Calculated properties

According to DFT-r2SCAN, Sr$_4$PbO$_6$ [R$\bar{3}$c] has an E$_{onset}$ (α = 10 μm⁻¹) of 3.427 eV, a reflectance R at λ = 589 nm of 12.94 %, a refractive index at 589 nm of 2.123, an absorption index k at 589 nm of 0.000, a refractive index at 193 nm of 2.153 and an absorption index k at 193 nm of 1.316.